Within PBEsol, a neutral Y vacancy (site 1 of 3) in Y5HfN6 (C2/m) (36-atom cell, from the pure elements) is found to have a formation energy of 5.42 eV.
A neutral silver vacancy (VAg) in Sc5Co2Ag (Fmmm) (relative to the pure elements, supercell of 32 atoms) was studied in vdW-DF (remark: doubtful: it includes the strain energy of another functional's geometry), where its formation energy equals 1.40 eV.
A neutral nickel self-interstitial (Ni(i)) in RuNi3Si8 (Fmmm) (relative to the pure elements, supercell of 24 atoms) was studied in r2SCAN, where its formation energy equals 0.29 eV.
Within HSE06, a neutral lead vacancy (VPb) (site 3 of 3) in Pb5HgTe6 (C2/m) (relative to the pure elements, supercell of 36 atoms) (remark: doubtful: it includes the strain energy of another functional's geometry) is found to have a formation energy of 2.00 eV.
A neutral lead vacancy (VPb) (site 6 of 6) in Pb3SnS3Se (Cm) (relative to the pure elements, supercell of 48 atoms) was studied in HSE06 (remark: doubtful: it includes the strain energy of another functional's geometry), where its formation energy equals 1.39 eV.
Within MACE-MPA-0 (machine-learned potential), a neutral oxygen vacancy (VO) (site 2 of 8) in MgGeNb2O8 (Cm) (relative to the pure elements, supercell of 36 atoms) is found to have a formation energy of 4.84 eV.
A neutral Ge-on-In antisite in InNiGe (F-43m) (24-atom cell, from the pure elements) was studied in PBEsol, where its formation energy equals -0.22 eV.
Within PBEsol, a neutral arsenic vacancy (VAs) (site 2 of 2) in Ga5As2Sb3 (Cm) (relative to the pure elements, supercell of 30 atoms) (remark: doubtful) is found to have a formation energy of 2.73 eV.
Within PBEsol, a neutral W vacancy in V6WGe (Pm-3) (32-atom cell, from the pure elements) is found to have a formation energy of 2.91 eV.
A neutral lanthanum-on-zinc antisite (LaZn) (site 1 of 3) in La2Ag3Zn4In (P-4m2) (relative to the pure elements, supercell of 30 atoms) was studied in r2SCAN, where its formation energy equals 0.95 eV.
A neutral molybdenum self-interstitial (Mo(i)) in HfMoN2 (P-6m2) (relative to the pure elements, supercell of 32 atoms) was studied in r2SCAN, where its formation energy equals 4.45 eV.
Within r2SCAN, a neutral Pt vacancy (site 1 of 3) in La2ScPt4Al3 (P-4m2) (30-atom cell, from the pure elements) is found to have a formation energy of 2.22 eV.
Within r²SCAN+rVV10, a neutral Pt-on-Ni antisite (site 3 of 3) in Fe2Pt3Ni3 (Pmmm) (32-atom cell, from the pure elements) (remark: doubtful: it includes the strain energy of another functional's geometry) is found to have a formation energy of 0.15 eV.
A neutral antimony self-interstitial (Sb(i)) in Hf2ZrNi4Sb4 (I-42m) (relative to the pure elements, supercell of 33 atoms) was studied in r²SCAN+rVV10 (remark: doubtful: it includes the strain energy of another functional's geometry), where its formation energy equals 2.00 eV.
A neutral hafnium self-interstitial (Hf(i)) in HfVBr6 (P-31m) (relative to the pure elements, supercell of 24 atoms) was studied in rev-vdW-DF2, where its formation energy equals 1.75 eV.
Neutral hydrogen in an interstitial position (H(i)) in Nb2IrRh (P4/mmm) (relative to the pure elements, supercell of 32 atoms) was studied in r2SCAN, where its formation energy equals 0.00 eV.
Within PBEsol, a neutral aluminum vacancy (VAl) (9-fold site) in Ir2Cu3Al3 (P3m1) (relative to the pure elements, supercell of 32 atoms) is found to have a formation energy of 2.18 eV.
Within MACE-MPA-0 (machine-learned potential), a neutral niobium vacancy (VNb) in NbWMo2 (Fm-3m) (relative to the pure elements, supercell of 32 atoms) is found to have a formation energy of 3.79 eV.
Neutral hydrogen in an interstitial position (H(i)) in CsScHgF6 (P312) (relative to the pure elements, supercell of 27 atoms) was studied in LDA (remark: doubtful: it includes the strain energy of another functional's geometry), where its formation energy equals 0.47 eV.
Within r2SCAN, a neutral silicon vacancy (Vac(Si)) (site 2 of 2) in V12NiSi3 (Pmmm) (relative to the pure elements, supercell of 32 atoms) is found to have a formation energy of 4.82 eV.
Neutral nitrogen in an interstitial position (N(i)) in Ta2VPd9 (P4/mmm) (relative to the pure elements, supercell of 24 atoms) was studied in BEEF-vdW (remark: not the ground state; doubtful: it includes the strain energy of another functional's geometry), where its formation energy equals 0.77 eV.
A neutral Ga vacancy (next to 4 As) in InGa3NAs3 (Pm) (32-atom cell, from the pure elements) was studied in PET-MAD-S 1.6 (machine-learned potential), where its formation energy equals 1.49 eV.
Within HSE06, neutral copper in an interstitial position (Cu(i)) in GaAl3P2As2 (R3m) (relative to the pure elements, supercell of 32 atoms) (remark: doubtful: it includes the strain energy of another functional's geometry) is found to have a formation energy of 2.12 eV.
Within LDA, a neutral Cu interstitial in Ti4CuGaN2 (P-6m2) (32-atom cell, from the pure elements) (remark: doubtful: it includes the strain energy of another functional's geometry) is found to have a formation energy of -0.86 eV.